PBEsol predicts that MgHgZnS3 [P3m1] has an elastic Debye temperature of 243.4 K.

LDA predicts that CsLiSe [P4/nmm] has an elastic Debye temperature of 198.5 K.

PET-MAD-S 1.6 (machine-learned potential) gives Cu2HgSnSSe3 [Cm] an elastic Debye temperature of 213.9 K.

PBEsol gives Ta6Cu3Ag [Amm2] an elastic Debye temperature of 293.6 K.